{"compound": "rhombohedral In6GaP7", "space_group": "R3, #146", "method": "r2SCAN0", "theoretical electronic band gap [eV]": 2.4}